Calculated properties

A (0001)-oriented film of alumina (≈9-Å-thick layer) was studied in r²SCAN, where its E_vac − E_VBM equals 7.02 eV.